- In2GaAl2B3P8 (P222, #16): DFT-LDA (remark: doubtful: it includes the strain energy of another functional's geometry) energy of mixing from Ga3Al2B3P8 and In3Al2B3P8 in the P222 structure 8.628 meV/atom